Simulation summary

With TASK on r²SCAN geometries, we obtain for 4H-SiC:N (P63mc, [N] = 3.0×10²¹ cm⁻³, 6.25% of C sites) (periodic array of neutral dopants, site beside 4 Si (quasi-cubic), at the undoped r2SCAN lattice, site symmetry 3m, no spin-orbit coupling) (remark: not checked against measurements) a theoretical EC − EV of the undoped host of 2.955 eV.
Calculations on β-Ga2O3 (C2/m) with Cl on 1.11% of the O sites (6.3×10²⁰ cm⁻³) (periodic array of neutral dopants, site beside 3 Ga (1 of them tetrahedral), at the undoped r2SCAN lattice, no spin-orbit coupling) with LAK on r²SCAN geometries (remark: not checked against measurements) yield a theoretical EC − EV of the undoped host of 3.245 eV.
With TASK on r²SCAN+rVV10 geometries, we obtain for 2H-WSe2 (space group P63/mmc) with V replacing 3.12% of the W atoms (5.0×10²⁰ cm⁻³) (bulk layered crystal, periodic array of neutral dopants, at the undoped r2SCAN+rVV10 lattice, no spin-orbit coupling) (remark: not checked against measurements) a theoretical EC − EV of the undoped host of 1.395 eV.
With TASK on r²SCAN geometries, we obtain for a 3C-SiC crystal (F-43m) with 1.5×10²¹ germanium atoms per cubic centimeter incorporated on 3.12% of its silicon sites (periodic array of neutral dopants, at the undoped r2SCAN lattice, no spin-orbit coupling) (remark: not checked against measurements) a theoretical EC − EV of the undoped host of 1.990 eV and an energy separation of filled and empty bands in the doped crystal at the calculated k-points of 2.002 eV.
With TASK on r²SCAN geometries, we obtain for Ge (Fd-3m) doped with 1.56 at.% substitutional Pb (6.8×10²⁰ cm⁻³) (periodic array of neutral dopants, at the undoped r2SCAN lattice, no spin-orbit coupling, conduction band edge taken at L) (remark: not checked against measurements; the band edge that is followed isn't the host's outermost in this method) a theoretical EC − EV of the undoped host of 0.785 eV.
With LAK on r²SCAN geometries, we obtain for InGaZnO4:Hf (R3m, 11.1% substitution on the Ga site, [Hf] = 1.4×10²¹ cm⁻³) (crystal with Ga and Zn in separate layers, periodic array of neutral dopants, at the undoped r2SCAN lattice, no spin-orbit coupling) (remark: not checked against measurements) a theoretical EC − EV of the undoped host of 1.981 eV.
Calculations on 2H-MoSe2 (P63/mmc) containing 2.0×10²¹ cm⁻³ substitutional N_Se defects (6.25% of Se sites) (bulk layered crystal, periodic array of neutral dopants, at the undoped r2SCAN+rVV10 lattice, no spin-orbit coupling) with LAK on r²SCAN+rVV10 geometries (remark: not checked against measurements) yield a theoretical EC − EV of the undoped host of 1.063 eV.
With r2SCAN, we obtain for heavily doped SiGe (F-43m) with 1.56% substitution of Si by N ([N] = 3.7×10²⁰ cm⁻³) (ordered alloy, periodic array of neutral dopants, at the undoped r2SCAN lattice, no spin-orbit coupling) (remark: not checked against measurements) a theoretical EC − EV of the undoped host of 0.773 eV.
Calculations on β-Ga2O3 (space group C2/m) doped with 3.2×10²¹ cm⁻³ Nb (8.33% substitution on the Ga sublattice) (periodic array of neutral dopants, site beside 6 O, at the undoped r2SCAN lattice, site symmetry m, no spin-orbit coupling) with HSE06 on r²SCAN geometries (remark: not checked against measurements) yield a theoretical EC − EV of the undoped host of 4.151 eV.
With r2SCAN, we obtain for P-4m2 Si3Ge doped with 1.5×10²¹ cm⁻³ In (4.17% of the Si sites) (ordered alloy, periodic array of neutral dopants, site beside 2 Si and 2 Ge, at the undoped r2SCAN lattice, site symmetry mm2, no spin-orbit coupling) (remark: not checked against measurements) a theoretical EC − EV of the undoped host of 0.553 eV.
Calculations on In2O3 (cubic, Ia-3) with a substitutional W content of 9.5×10²⁰/cm³ (3.12% of In lattice sites) (periodic array of neutral dopants, site beside 6 O, at the undoped r2SCAN lattice, site symmetry 2, no spin-orbit coupling) with TASK on r²SCAN geometries (remark: not checked against measurements) yield a theoretical EC − EV of the undoped host of 2.672 eV.
Calculations on GaN (P63mc) with Te on 2.08% of the N sites (9.2×10²⁰ cm⁻³) (periodic array of neutral dopants, at the undoped r2SCAN lattice, no spin-orbit coupling) with LAK on r²SCAN geometries (remark: not checked against measurements) yield a theoretical EC − EV of the undoped host of 2.700 eV.
Calculations on heavily titanium-doped In2O3 (Ia-3) with 6.25% indium-site substitution (1.9×10²¹ cm⁻³) (periodic array of neutral dopants, site beside 6 O, at the undoped r2SCAN lattice, site symmetry 2, no spin-orbit coupling) with TASK on r²SCAN geometries (remark: not checked against measurements) yield a theoretical EC − EV of the undoped host of 2.665 eV.
With TASK on r²SCAN+rVV10 geometries, we obtain for 2H-WSe2 (space group P63/mmc) with Nb replacing 2% of the W atoms (3.2×10²⁰ cm⁻³) (bulk layered crystal, periodic array of neutral dopants, at the undoped r2SCAN+rVV10 lattice, no spin-orbit coupling) (remark: not checked against measurements) a theoretical EC − EV of the undoped host of 1.395 eV.
With TASK on r²SCAN+rVV10 geometries, we obtain for 2H-MoSe2 (P63/mmc) containing 2.0×10²¹ cm⁻³ substitutional Cl_Se defects (6.25% of Se sites) (bulk layered crystal, periodic array of neutral dopants, at the undoped r2SCAN+rVV10 lattice, no spin-orbit coupling) (remark: not checked against measurements) a theoretical EC − EV of the undoped host of 1.223 eV.
With HSE06 on r²SCAN geometries, we obtain for 4H-SiC:Bi (P63mc, [Bi] = 3.0×10²¹ cm⁻³, 6.25% of Si sites) (periodic array of neutral dopants, site beside 4 C (quasi-cubic), at the undoped r2SCAN lattice, site symmetry 3m, no spin-orbit coupling) (remark: not checked against measurements) a theoretical EC − EV of the undoped host of 3.137 eV.
Calculations on InGaZnO4 (R3m) with Hf on 4% of the Ga sites (4.9×10²⁰ cm⁻³) (crystal with Ga and Zn in separate layers, periodic array of neutral dopants, at the undoped r2SCAN lattice, no spin-orbit coupling) with LAK on r²SCAN geometries (remark: not checked against measurements) yield a theoretical EC − EV of the undoped host of 1.980 eV.
With HSE06 on r²SCAN geometries, we obtain for β-Ga2O3 (space group C2/m) doped with 1.6×10²¹ cm⁻³ W (4.17% substitution on the Ga sublattice) (periodic array of neutral dopants, site beside 6 O, at the undoped r2SCAN lattice, site symmetry m, no spin-orbit coupling) (remark: not checked against measurements) a theoretical EC − EV of the undoped host of 4.149 eV.
Calculations on heavily doped InP (F-43m) with 1.56% substitution of In by Sn ([Sn] = 3.1×10²⁰ cm⁻³) (periodic array of neutral dopants, at the undoped r2SCAN+rVV10 lattice, no spin-orbit coupling) with TASK on r²SCAN geometries (remark: not checked against measurements) yield a theoretical EC − EV of the undoped host of 1.814 eV.
Calculations on Si3Ge (P-4m2) with C on 0.694% of the Si sites (2.5×10²⁰ cm⁻³) (ordered alloy, periodic array of neutral dopants, site beside 4 Si, at the undoped r2SCAN lattice, site symmetry -42m, no spin-orbit coupling) with TASK on r²SCAN geometries (remark: not checked against measurements) yield a theoretical EC − EV of the undoped host of 0.756 eV.
Calculations on InGaZnO4 (R3m) with Al on 4% of the Zn sites (4.9×10²⁰ cm⁻³) (crystal with Ga and Zn in separate layers, periodic array of neutral dopants, at the undoped r2SCAN lattice, no spin-orbit coupling) with LAK on r²SCAN geometries (remark: not checked against measurements) yield a theoretical EC − EV of the undoped host of 1.980 eV.
Calculations on ZnO (space group P63mc) with 2.08% H occupancy of the O sites (8.8×10²⁰ H atoms per cm³) (periodic array of neutral dopants, at the undoped r2SCAN lattice, site symmetry 3m, no spin-orbit coupling) with TASK on r²SCAN geometries (remark: not checked against measurements) yield a theoretical EC − EV of the undoped host of 2.066 eV.
Calculations on Si3Ge (P-4m2) with C on 2.08% of the Si sites (7.5×10²⁰ cm⁻³) (ordered alloy, periodic array of neutral dopants, site beside 4 Si, at the undoped r2SCAN lattice, site symmetry -42m, no spin-orbit coupling) with TASK on r²SCAN geometries (remark: not checked against measurements) yield a theoretical EC − EV of the undoped host of 0.756 eV.
With TASK on r²SCAN geometries, we obtain for GaN (space group P63mc) doped with 2.7×10²¹ cm⁻³ Te (6.25% of the N sublattice) (periodic array of neutral dopants, at the undoped r2SCAN lattice, no spin-orbit coupling) (remark: not checked against measurements) a theoretical EC − EV of the undoped host of 2.987 eV.
With LAK on r²SCAN geometries, we obtain for InGaZnO4:Sb (R3m, 11.1% substitution on the Zn site, [Sb] = 1.4×10²¹ cm⁻³) (crystal with Ga and Zn in separate layers, periodic array of neutral dopants, at the undoped r2SCAN lattice, no spin-orbit coupling) (remark: not checked against measurements) a theoretical EC − EV of the undoped host of 1.981 eV.
Calculations on 2H-MoS2 (space group P63/mmc) with Nb replacing 2% of the Mo atoms (3.7×10²⁰ cm⁻³) (bulk layered crystal, periodic array of neutral dopants, at the undoped r2SCAN+rVV10 lattice, no spin-orbit coupling) with TASK on r²SCAN+rVV10 geometries (remark: not checked against measurements; the band edge that is followed isn't the host's outermost in this method) yield a theoretical EC − EV of the undoped host of 1.226 eV.
Calculations on Si (Fd-3m) doped with 1.85 at.% substitutional In (9.2×10²⁰ cm⁻³) (periodic array of neutral dopants, at the undoped r2SCAN lattice, no spin-orbit coupling) with HSE06 on r²SCAN geometries (remark: not checked against measurements) yield a theoretical EC − EV of the undoped host of 1.149 eV.
Calculations on 4H-SiC:Sn (P63mc, [Sn] = 3.0×10²¹ cm⁻³, 6.25% of Si sites) (periodic array of neutral dopants, site beside 4 C (hexagonal), at the undoped r2SCAN lattice, site symmetry 3m, no spin-orbit coupling) with HSE06 on r²SCAN geometries (remark: not checked against measurements) yield a theoretical EC − EV of the undoped host of 3.137 eV.
Calculations on GaN (space group P63mc) doped with 2.7×10²¹ cm⁻³ Se (6.25% of the N sublattice) (periodic array of neutral dopants, at the undoped r2SCAN lattice, no spin-orbit coupling) with HSE06 on r²SCAN geometries (remark: not checked against measurements) yield a theoretical EC − EV of the undoped host of 3.199 eV.
With TASK on r²SCAN geometries, we obtain for Ge (Fd-3m) with Bi on 1.85% of the Ge sites (8.1×10²⁰ cm⁻³) (periodic array of neutral dopants, at the undoped r2SCAN lattice, no spin-orbit coupling, conduction band edge taken at L) (remark: not checked against measurements; the band edge that is followed isn't the host's outermost in this method) a theoretical EC − EV of the undoped host of 0.785 eV.
With TASK on r²SCAN geometries, we obtain for Ge (Fd-3m) doped with 0.463 at.% substitutional In (2.0×10²⁰ cm⁻³) (periodic array of neutral dopants, at the undoped r2SCAN lattice, no spin-orbit coupling, conduction band edge taken at L) (remark: not checked against measurements; the band edge that is followed isn't the host's outermost in this method) a theoretical EC − EV of the undoped host of 0.785 eV.
With r²SCAN on r²SCAN+rVV10 geometries, we obtain for 2H-MoSe2 (space group P63/mmc) with Cl replacing 2.08% of the Se atoms (6.7×10²⁰ cm⁻³) (bulk layered crystal, periodic array of neutral dopants, at the undoped r2SCAN+rVV10 lattice, no spin-orbit coupling) (remark: not checked against measurements) a theoretical EC − EV of the undoped host of 0.998 eV.